Simulation summary

Crystal; Symmetry; System; Theory; Remark; Result
YSbO₂F₂; P4̄m2, No. 115; -; DFT (LDA); -; calculated bandgap energy 1.19 eV
In₃GaP₃As; Cm, No. 8; -; r²SCAN+D4; -; calculated bandgap energy 0.76 eV
Zr₂Mo; P3̄m1, No. 164; -; DFT-r2SCAN; -; c-axis resistivity scaling figure of merit (ρ0λ) 8.824 10⁻¹⁶ Ω m²
TiV₂C₂; R3̄m, No. 166; -; optB88-vdW; -; DOS near EF (about ±0.2 eV) 0.370 states/eV per atom
MgW₄AlC₂; P6̄m2, No. 187; -; DFT-HSE06; -; formation energy from the elements 0.11 eV per atom
NiZnGa; P4₂/mmc, No. 131; -; DFT (LDA); -; atomic volume 14.1 Å^3/atom
Mg₂ZnGa₅; Cmmm, No. 65; -; DFT-PBEsol; -; formation energy from the elements -0.08 eV per atom
HfPt₄Se₉Te; P3m1, No. 156; biaxially strained by +0.8% in the (0001) plane; r²SCAN+D3(BJ); -; "DOS near EF (about ±0.4 eV) 0.225 states/eV per atom; total energy per atom referenced to zero strain 1.518 meV/atom; avg. in-plane stress (+ = tension) 1.294 GPa"
wurtz-stannite CZSiS; -; biaxially strained by +1.5% in the (001) plane, cell otherwise fixed; DFT-r2SCAN; -; "lowest q = 0 optical phonon frequency ν_opt (minus sign if imaginary) 65.77 1/cm; mean electronic dielectric constant ε∞ 6.651; mean long-wavelength refractive index 2.579"
BeCu₂GeTe₄; I4̄2m, No. 121; -; DFT-HSE06; doubtful; calculated Eg^dir 0.412 eV
IrAlS; Pmn2₁, No. 31; -; DFT-r2SCAN; -; formation energy from the elements -0.62 eV per atom
HfRu₂In; P4/mmm, No. 123; -; DFT-PBEsol; -; "directionally averaged resistivity–mean free path product 12.00 10⁻¹⁶ Ω m²; product of resistivity and electron mean free path in the ab plane 13.62 10⁻¹⁶ Ω m²; c-axis resistivity scaling figure of merit (ρ0λ) 9.693 10⁻¹⁶ Ω m²; Hill-averaged Poisson ratio 0.307; longitudinal wave velocity of the polycrystalline aggregate 5.056 km s⁻¹; transverse elastic wave velocity in the polycrystal 2.668 km s⁻¹"
Ti₂CuSn; P4/mmm, No. 123; -; optPBE-vdW; without LO-TO splitting; highest phonon wavenumber at q = 0 (without LO–TO splitting) 283 1/cm
HfTi₂SnC₄; P3m1, No. 156; -; BEEF-vdW; -; atomic volume 14.6 Å^3/atom
B₄P₂AsSb; Amm2, No. 38; 2.5 GPa; GLLB-SC; -; calculated bandgap energy 0.95 eV
CaPdSiN; P4/nmm, No. 129; -; HISS+SOC; doubtful: the k-mesh, or the interpolation on it, may be too coarse; DOS near EF (about ±0.2 eV) 0.113 states/eV per atom